First-principles data

Sn₂BiScSe₂S₃ (Cm), +3.6% biaxial strain in the (001) plane | WC | calculated band gap 0.60 eV